First-principles data

According to HSE06 ΔSCF on r2SCAN+rVV10 geometries, a C atom (bonded to 3 H and C) of intact adsorbed EtSH on bare (001) surface of monoclinic HfO₂ (coverage = 0.95/nm2) (remark: its lab check passed, but had no case like this; the surface is metastable, as it has a lower form; at best metastable, as a reacted form is lower) has a C 1s BE (vs. E_vac of the adsorbate-free surface, one-point calibration to experiment) of 290.77 eV.
According to r2SCAN ΔSCF on r2SCAN+rVV10 geometries, a C atom (bonded to 2 F, and to 2 Ir of the surface) of intact adsorbed CF2 on pristine iridium (111) substrate (coverage = 0.98/nm2) (remark: its lab check passed, but had no case like this) has an EB(C 1s) (EF = 0, calibrated to one experimental line) of 287.11 eV.
At the r2SCAN ΔSCF on r2SCAN+rVV10 geometries level, a C atom (bonded to H and 2 C; one of 3 alike) of intact adsorbed pyridine on Ru(0001), with a quarter layer of O in hcp hollows (2×2) (coverage 0.99 per nm²) (remark: its lab check passed, but had no case like this) shows an EB(C 1s) (EF = 0, calibrated to one experimental line) of 284.74 eV.
At the PBEsol ΔSCF on r2SCAN+rVV10 geometries level, a C atom (in C9H27N3Sn; bonded to 3 H and N; one of 6 alike) of reacted Sn(iPr)(NMe2)3 (turned into C9H27N3Sn (with H2 from the slab, on O)) on α-cristobalite SiO2(101) with 4.9 single silanols per nm² (coverage 0.61 per nm²) (remark: its lab check passed, but had no case like this; other products may be lower) shows a C 1s BE (vs. E_vac of the adsorbate-free surface, one-point calibration to experiment) of 291.73 eV.
At the PBEsol ΔSCF on r2SCAN+rVV10 geometries level, a C atom (in C2H6Si; bonded to 3 H and Si) of the adsorbed product of the step SiMe3* → SiMe2* + Me* (earlier: SiMe3(NMe2) dissociates at its bond to NMe2) on pristine tungsten (110) substrate (coverage = 0.88/nm2) (remark: its lab check passed, but had no case like this; the product may have lower forms) shows an EB(C 1s) (EF = 0, calibrated to one experimental line) of 283.97 eV.
At the r2SCAN ΔSCF on r2SCAN+rVV10 geometries level, a C atom (bonded to H and 2 C; one of 3 alike) of intact adsorbed pyridine on pristine copper (111) substrate (coverage = 1.14/nm2) (remark: its lab check passed, but had no case like this; a charge-transfer final state, so the main line may lie higher) shows an EB(C 1s) (EF = 0, calibrated to one experimental line) of 285.05 eV.
According to r2SCAN ΔSCF on r2SCAN+rVV10 geometries, a C atom (in C10H14InO4; bonded to O and 2 C; one of 4 alike) of the adsorbed product of the step O-H* + In(acac)3 → O-In(acac)2* + Hacac on OH-terminated amorphous InGaZnO₄ (6.9 OH nm⁻²) (coverage = 0.86/nm2) (remark: its lab check passed, but had no case like this; one small patch, and a learned potential made the glass; the surface is metastable, as it has a lower form; the product may have lower forms; less sure, as electrons probably drifted into a level that the hole pulls down) has a C 1s BE (vs. E_vac of the adsorbate-free surface, one-point calibration to experiment) of 292.00 eV.
At the PBEsol ΔSCF on r2SCAN+rVV10 geometries level, a C atom (bonded to 2 H, C and Al; one of 2 alike) of intact adsorbed AlEt3 on adsorbate-free (111) surface of CoSi₂ with Si/Co/Si as its top three atomic layers (coverage = 0.91/nm2) (remark: its lab check passed, but had no case like this; at best metastable, as a reacted form is lower) shows an EB(C 1s) (EF = 0, calibrated to one experimental line) of 283.02 eV.